Simulation summary

- VWSn (space group I4/mmm), (110) surface, 4.5 Å film: r2SCAN meta-GGA calculated energy band gap 0.00 eV